Computed values

When C1 N3 Nb2 Ta2 (space group #156) is calculated with TPSS (remark: doubtful: it includes the strain energy of another functional's geometry), the formation energy referenced to the P6̄m2 phases of TaNbN₂ and TaNbC₂ is -23.90 meV/atom.